Simulation summary

According to r2SCAN+rVV10, Pt2Ra (space group P6/mmm, No. 191) has a ΔHf of -0.70 eV atom⁻¹.

According to r2SCAN, Ga4S20Sn3Ta3 (space group P1, No. 1) has a ΔHf of -0.68 eV atom⁻¹.

According to r2SCAN, V3O7 (space group P4/nmm) has a ΔHf of -2.53 eV atom⁻¹. As measured, V3O7 (C2/c) has a formation enthalpy of -2327.9 kJ/mol (298 K).

At the r2SCAN level, CaCl6Mg2 (space group P-31m, No. 162) shows a ΔHf of -2.35 eV atom⁻¹.

According to r2SCAN+rVV10, HfP2S6 (space group R3, No. 146) has a ΔHf of -0.79 eV atom⁻¹.

According to r2SCAN, GaITe (space group P2_1/c, No. 14) has a ΔHf of -0.52 eV atom⁻¹.

At the r2SCAN level, Li7BaCo10Al12 (space group Amm2) shows a ΔHf of -0.35 eV atom⁻¹.

According to PBEsol, Ho3Ir4Na2Si6Sn4 (space group P4/mbm, No. 127) has a ΔHf of -0.52 eV atom⁻¹.

At the r2SCAN+rVV10 level, AlGa11O18 (space group P3, No. 143) shows a ΔHf of -2.24 eV atom⁻¹.

According to r2SCAN+rVV10, Li2In2GeSe6 (space group Cc) has a ΔHf of -0.82 eV atom⁻¹.

At the r2SCAN level, CoI2SiY2 (space group R3m, No. 160) shows a ΔHf of -1.15 eV atom⁻¹.

At the r2SCANh level, AsLi4Sb3Sr4 (space group Pm, No. 6) shows a ΔHf of -1.18 eV atom⁻¹.

According to r2SCAN, Co2Ga3 (space group P-3m1, No. 164) has a ΔHf of -0.16 eV atom⁻¹.

At the r2SCAN+U level, CuO2Rh (space group P6_3/mmc, No. 194) shows a ΔHf of -0.88 eV atom⁻¹.

According to r2SCAN, Mg15O14 (space group P4/mmm, No. 123) has a ΔHf of -2.76 eV atom⁻¹.

At the r2SCANh level, C23Ca12Si (space group Pm, No. 6) shows a ΔHf of -0.07 eV atom⁻¹.

At the HSEsol level, CdMgP4Sn2 (space group I-4, No. 82) shows a ΔHf of -0.26 eV atom⁻¹.

At the r2SCAN+rVV10 level, AsLiO6Te (space group P321, No. 150) shows a ΔHf of -1.41 eV atom⁻¹.

According to r2SCAN, B2CuO4 (space group I-42d, No. 122) has a ΔHf of -2.09 eV atom⁻¹.

According to HSE06, GeO8S2 (space group P2_1/c, No. 14) has a ΔHf of -1.30 eV atom⁻¹.

According to r2SCAN, Mo2N12Sc3Zr7 (space group C2/m, No. 12) has a ΔHf of -1.77 eV atom⁻¹.

According to r2SCAN, Cs2F4GdH2Na (space group P-3m1, No. 164) has a ΔHf of -2.48 eV atom⁻¹.

At the r2SCAN level, Al2O4V (space group Imma, No. 74) shows a ΔHf of -2.83 eV atom⁻¹.

At the r2SCAN level, Ca7O48Ta16Te (space group Cm, No. 8) shows a ΔHf of -3.11 eV atom⁻¹.

According to r2SCAN, Sc9Hg4B16 (space group P-6m2) has a ΔHf of -0.77 eV atom⁻¹.

At the r2SCAN+U level, SrMn(PO4)2 (space group C2/m) shows a ΔHf of -2.62 eV atom⁻¹.

According to r2SCAN, Mo6Te8Th (space group R-3, No. 148) has a ΔHf of -0.45 eV atom⁻¹.

At the r2SCAN level, Mg5Pd4Sb4 (space group P-43m) shows a ΔHf of -0.61 eV atom⁻¹.

At the r2SCAN level, SbZr3 (space group I-4, No. 82) shows a ΔHf of -0.58 eV atom⁻¹.

According to r2SCAN+U+rVV10, V2O5 (space group P4/n) has a ΔHf of -2.27 eV atom⁻¹. In the lab, V2O5 (Pmmn) shows a formation enthalpy of -373 kcal/mol, or -2.31 eV/atom (298 K).

According to HSE06, Al4BaLa4Li10O20Si (space group Cm, No. 8) has a ΔHf of -2.82 eV atom⁻¹.

According to rev-vdW-DF2, S2Te (space group P-3, No. 147) has a ΔHf of 0.02 eV atom⁻¹.